Simulation summary

Compound	Method	Remark	Thermochemical threshold at 0 K [eV]
the gas-phase dissociative electron attachment e⁻ + WOCl2 → WOCl + Cl⁻	CCSD(T)//ωB97X-D3(BJ)	not checked against measurements; some of this molecule's thresholds have a large triples correction; a ground state's spin is unsure	1.06